First-principles data

orthorhombic antipolar Hf0.5Zr0.5O2 (space group No. 61, Pbca) containing barium on 6.25% of its cation sites and charge-balancing oxygen vacancies on 3.12% of its O sites, film constrained in plane to the (001) net of the polar phase, biaxially strained by 0%, own lowest-energy orientation, alloy modeled by one Hf15Zr15Ba2O62 SQS | r²SCAN+rVV10 | effective coordination number of O 3.2 | average bond length of O 2.135 Å
(Ge, Sn)-codoped t-ZrO2 (P42/nmc) with dopants on 3.12% and 3.12% of cation sites, respectively, fully relaxed Zr30GeSnO64 supercell, one special quasi-random structure | r²SCAN+rVV10 | effective coordination number of O 3.1 | average bond length of O 2.124 Å
nonpolar orthorhombic Pbcn polymorph of HfO2 at cation fractions of 6.25% Ba and 6.25% W, fully relaxed Hf28Ba2W2O64 supercell, one special quasi-random structure | r²SCAN+rVV10 | effective coordination number of O 2.7 | average bond length of O 2.067 Å